Computed values

rubidium lithium zinc sulfide RbLiZnS$_2$ (I$\bar{4}$m2) | r²SCAN | mean Bader charge (Rb) 0.83 e | mean Bader charge (Li) 0.87 e | mean Bader charge (Zn) 0.86 e | mean Bader charge (S) -1.28 e
Pd-Ag-Bi compound Pd$_6$AgBi$_2$ (C2/m) | r²SCAN | mean Bader charge (Pd) -0.21 e | mean Bader charge (Ag) 0.07 e | mean Bader charge (Bi) 0.60 e
brownmillerite Ca$_2$Fe$_2$O$_5$ | r2SCAN+U | mean Bader charge (Ca) 1.59 e | mean Bader charge (Fe) 1.82 e | mean Bader charge (O) -1.36 e
Sc-Co-Ga compound Sc$_3$CoGa (Fmmm) | r²SCAN | mean Bader charge (Sc) 1.33 e | mean Bader charge (Co) -2.29 e | mean Bader charge (Ga) -1.69 e
Co3Pd4 (C2/m) | r²SCAN | mean Bader charge (Co) 0.43 e | mean Bader charge (Pd) -0.32 e
C12H12O4 (P21) | r2SCAN+rVV10 | mean Bader charge (C) 0.20 e | mean Bader charge (H) 0.21 e | mean Bader charge (O) -1.20 e
lead gold fluoride PbAu$_2$F$_8$ (I422) | r²SCAN | mean Bader charge (Pb) 1.70 e | mean Bader charge (Au) 1.55 e | mean Bader charge (F) -0.60 e
Mn$_{10}$Ge$_3$Si$_3$ (P$\bar{6}$2m) | r²SCAN | mean Bader charge (Mn) 0.43 e | mean Bader charge (Ge) -0.73 e | mean Bader charge (Si) -0.70 e